Simulation summary

Compound	Symmetry	Case	observed	Method	Remark	Result
rock-salt SrS	Fm-3m	(001) surface, 8.9 Å film	-	DFT (PBEsol)	doubtful: it includes the strain energy of another functional's geometry	E_surf 0.43 J m-2
Pd	Fm-3m	-	bulk modulus 181 GPa (fcc, 298 K)	DFT (PBEsol)	-	bulk modulus B0 205 GPa
Ge2N2O	-	thin film exposing the (110) face, about 9 Å thick, with antimony in place of the outermost nitrogen	-	PBE+D3(BJ)	-	CBM depth below vacuum 4.38 eV
ordered InTe0.5Se0.5	#31	2D sheet, 2L	-	HSEsol	-	CBM depth below vacuum 4.22 eV
Fe6As2P	P-6	-	-	DFT (PBE)	-	electronic density of states near the Fermi level (within about 0.4 eV) 0.970 states/eV per atom; DOS spin polarization near EF -59.66 %; largest single-site spin moment (m_max) 2.276 μ_B; energy relative to the composition-weighted average of Fe2P and Fe2As in their P-62m forms 4.124 meV atom⁻¹
Ti2Cu	#139	-	-	vdW-DF-C09	-	electronic density of states near the Fermi level (within about 0.2 eV) 0.589 states/eV per atom; ⟨vF⟩ 3.250 10⁵ m/s
CuAu3	Pm-3m	(111) surface, 9.2 Å film	-	r2SCAN meta-GGA	doubtful: it includes the strain energy of another functional's geometry	E_surf 0.93 J m-2
Zr(001)	#225	11.3 Å thick	Zr (α (hcp), P63/mmc): mean surface energy 1.9 J/m²	PET-MAD-S 1.6 (machine-learned potential)	-	E_surf 1.61 J m-2
Hf2TaW2C5	#12	-	-	r2SCAN+rVV10	doubtful: it includes the strain energy of another functional's geometry	ΔEf -0.58 eV/atom
HfPtSi2(010)	#26	20.4 Å thick	-	DFT (PBE)	-	electronic density of states near the Fermi level (within about 0.2 eV) 0.536 states/eV per atom
ordered Hg0.25Zn0.75S(010)	#8	3.9 Å thick	-	DFT (PBE)	-	E_surf 0.20 J m-2
Ga3P2As(110)	#36	3.8 Å thick	-	DFT (PBEsol)	-	mean nearest-neighbour distance 2.308 Å; slab thickness between the outermost nuclei 3.006 Å; shortest nearest-neighbor distance 2.286 Å
beta-GaSe	-	2D sheet, 3L	GaSe (phase not stated): ionisation energy 5.4 eV	PBE+D3	-	VBM depth below vacuum 5.30 eV
CaPbMg4S6O24	P-3	-	-	DFT-LDA	doubtful: it includes the strain energy of another functional's geometry	ΔEf -2.21 eV/atom
Sr2MgB2S6	C2/m	-	-	DFT (PBEsol)	-	lattice parameter a 10.97 Å; cell length b 6.310 Å; c-axis length 7.375 Å
TiN(001)	-	10.5 Å thick	-	SevenNet-0 (machine-learned potential)	-	E_surf 1.47 J m-2